Simulation summary

formula & space group & method & B$_0$ [GPa] \\
\hline
Fe-Pt-Pd-Ni compound FePtPdNi & #47 & MACE-MPA-0 (machine-learned potential) & 193 \\
SbNbN$_2$Cl$_2$ & #160 & SevenNet-0+D3(BJ) (machine-learned potential) & 44 \\
Ba2CaTa3O9 & P-3m1 & SevenNet-l3i5 (machine-learned potential) & 182 \\
Al$_2$InGa$_3$AsN$_5$ & #143 & PET-MAD-S 1.6 (machine-learned potential) & 158 \\